Simulation summary

10-cation-layer free-standing (11-20) slab of hexagonal wurtzite AlN (P63mc), H2O uptake: 1 per 27 Å² per face
functional: r2SCAN+rVV10
remark: not checked against measurements
mean cation–anion bond length in cation layer 1 (numbered from the surface, average of the two faces): 1.815 angstrom
mean cation–anion bond length in cation layer 2 (numbered from the surface, average of the two faces): 1.870 angstrom
mean cation–anion bond length in cation layer 3 (numbered from the surface, average of the two faces): 1.894 angstrom
mean cation–anion bond length in cation layer 4 (numbered from the surface, average of the two faces): 1.887 angstrom
mean cation–anion bond length in cation layer 5 (numbered from the surface, average of the two faces): 1.888 angstrom

a free-standing (001) film of 6 cation layers cut from antipolar orthorhombic (Pbca) HfO2, indexed on a 10.0 × 5.2 × 5.0 Å cell, at +1.5% biaxial strain, bare
functional: r2SCAN+rVV10
remark: not checked against measurements
mean cation–anion bond length in cation layer 1 (numbered from the surface, average of the two faces): 2.055 angstrom
mean cation–anion bond length in cation layer 2 (numbered from the surface, average of the two faces): 2.143 angstrom
mean cation–anion bond length in cation layer 3 (numbered from the surface, average of the two faces): 2.146 angstrom

a free-standing (001) film of 8 cation layers cut from anatase (I41/amd) TiO2, bare
functional: r2SCAN+rVV10
remark: not checked against measurements
mean cation–anion bond length in cation layer 1 (numbered from the surface, average of the two faces): 1.879 angstrom
mean cation–anion bond length in cation layer 2 (numbered from the surface, average of the two faces): 1.944 angstrom
mean cation–anion bond length in cation layer 3 (numbered from the surface, average of the two faces): 1.945 angstrom
mean cation–anion bond length in cation layer 4 (numbered from the surface, average of the two faces): 1.944 angstrom

free-standing Hf0.5Zr0.5O2 slab (parent phase: monoclinic P21/c, orientation: (011), cation layers: 8), alternating Hf/Zr layers, coverage of 2 H2O per 38 Å² surface cell on each side
functional: r2SCAN+rVV10
remark: not checked against measurements; sensitive to the arrangement of H
average bond length in cation layer 1 from the surface with the higher vacuum level: 2.099 angstrom
average bond length in cation layer 2 from the surface with the higher vacuum level: 2.127 angstrom
average bond length in cation layer 3 from the surface with the higher vacuum level: 2.132 angstrom
average bond length in cation layer 4 from the surface with the higher vacuum level: 2.132 angstrom
average bond length in cation layer 5 from the surface with the higher vacuum level: 2.132 angstrom
average bond length in cation layer 6 from the surface with the higher vacuum level: 2.132 angstrom

unsupported 6-cation-layer (010) slab cleaved from ferroelectric o-ZrO2 (Pca21), polar axis ∥ c, double-sided HF adsorption at 2 per 27 Å² per face
functional: r2SCAN+rVV10
remark: not checked against measurements; sensitive to the arrangement of H
average bond length in cation layer 1 from the surface with the higher vacuum level: 2.177 angstrom
average bond length in cation layer 2 from the surface with the higher vacuum level: 2.129 angstrom
average bond length in cation layer 3 from the surface with the higher vacuum level: 2.140 angstrom
average bond length in cation layer 4 from the surface with the higher vacuum level: 2.139 angstrom
average bond length in cation layer 5 from the surface with the higher vacuum level: 2.128 angstrom
average bond length in cation layer 6 from the surface with the higher vacuum level: 2.171 angstrom

unsupported (100) thin film of β-phase (C2/m) Ga2O3 with a thickness of 6 cation layers, indexed on a 12.2 × 3.0 × 5.8 Å cell, 2×1 cell, with 1 × (3 O replaced by 2 N) on each face per 35 Å² cell
functional: r2SCAN+rVV10
remark: not checked against measurements
mean cation–anion bond length in cation layer 1 (numbered from the surface, average of the two faces): 1.886 angstrom
mean cation–anion bond length in cation layer 2 (numbered from the surface, average of the two faces): 1.930 angstrom
mean cation–anion bond length in cation layer 3 (numbered from the surface, average of the two faces): 1.930 angstrom

4-cation-layer free-standing (0001) slab of hexagonal wurtzite GaN (P63mc), 2 by 2 cell, the positive face taking up 3 F⁻ and the negative face the same number of H⁺ for every 35 Å²
functional: r2SCAN+rVV10
remark: not checked against measurements
average bond length d_avg in cation layer 1 counted from the face on the positive side of the polarization: 1.981 angstrom
average bond length d_avg in cation layer 2 counted from the face on the positive side of the polarization: 1.950 angstrom
average bond length d_avg in cation layer 3 counted from the face on the positive side of the polarization: 1.949 angstrom
average bond length d_avg in cation layer 4 counted from the face on the positive side of the polarization: 1.937 angstrom

a free-standing (110) film of 3 cation layers cut from rutile (P42/mnm) GeO2, bare
functional: r2SCAN+rVV10
remark: not checked against measurements
mean cation–anion bond length in cation layer 1 (numbered from the surface, average of the two faces): 1.871 angstrom
mean cation–anion bond length in cation layer 2 (numbered from the surface, average of the two faces): 1.887 angstrom

a free-standing (100) film of 8 cation layers cut from rock salt (Fm-3m) MgO, 2×2 cell, with 4 H2O taken up on each face per 35 Å² cell
functional: r2SCAN+rVV10
remark: not checked against measurements
mean cation–anion bond length in cation layer 1 (numbered from the surface, average of the two faces): 2.104 angstrom
mean cation–anion bond length in cation layer 2 (numbered from the surface, average of the two faces): 2.090 angstrom
mean cation–anion bond length in cation layer 3 (numbered from the surface, average of the two faces): 2.095 angstrom
mean cation–anion bond length in cation layer 4 (numbered from the surface, average of the two faces): 2.094 angstrom

a free-standing (01-12) film of 8 cation layers cut from α (corundum, R-3c) Al2O3, indexed on a 4.8 × 4.8 × 13.0 Å cell, with 1 H2O taken up on each face per 24 Å² cell
functional: r2SCAN+rVV10
remark: not checked against measurements
mean cation–anion bond length in cation layer 1 (numbered from the surface, average of the two faces): 1.876 angstrom
mean cation–anion bond length in cation layer 2 (numbered from the surface, average of the two faces): 1.905 angstrom
mean cation–anion bond length in cation layer 3 (numbered from the surface, average of the two faces): 1.896 angstrom
mean cation–anion bond length in cation layer 4 (numbered from the surface, average of the two faces): 1.899 angstrom